Calculated properties

With rev-vdW-DF2, we obtain for Ni_4 on low-temperature (α) cristobalite SiO$_{2}$(101), 4.9 F·nm⁻² (most favorable adsorption geometry found, cluster unreacted with the surface) (remark: the same calculation in r2SCAN+rVV10 missed its lab check; the program warned about an electronic state) a cohesive energy per atom of the adsorbed cluster, including its bonding to the surface, vs. free atoms (positive = bound) of 2.46 eV.
With rev-vdW-DF2, we obtain for Sn 4-mer on clean Si(100) reconstructed p(2×2) with buckled dimers (most favorable adsorption geometry found, cluster unreacted with the surface) (remark: the same calculation in r2SCAN+rVV10 missed its lab check; the program warned about an electronic state; a cluster changed between flat and heaped in this method; the flat form isn't level) a cohesive energy per atom of the adsorbed cluster, including its bonding to the surface, vs. free atoms (positive = bound) of 3.59 eV.
Calculations on Nb3 cluster adsorbed on monolayer WSe$_{2}$ (most favorable adsorption geometry found, cluster unreacted with the surface) with rev-vdW-DF2 (remark: the same calculation in r2SCAN+rVV10 missed its lab check; the program warned about an electronic state; a cluster changed between flat and heaped in this method) yield a cohesive energy per atom of the adsorbed cluster, including its bonding to the surface, vs. free atoms (positive = bound) of 4.10 eV.
Calculations on Ni6 cluster adsorbed on monolayer MoS$_{2}$ (most favorable adsorption geometry found, cluster unreacted with the surface) with rev-vdW-DF2 (remark: the same calculation in r2SCAN+rVV10 missed its lab check; the program warned about an electronic state) yield a cohesive energy per atom of the adsorbed cluster, including its bonding to the surface, vs. free atoms (positive = bound) of 3.56 eV.
With r2SCAN+rVV10 in VASP, we obtain for 4-atom W nanocluster on ML h-BN (most favorable adsorption geometry found, cluster unreacted with the surface) (remark: this method missed its lab check) a cohesive energy per atom of the adsorbed cluster, including its bonding to the surface, vs. free atoms (positive = bound) of 3.70 eV.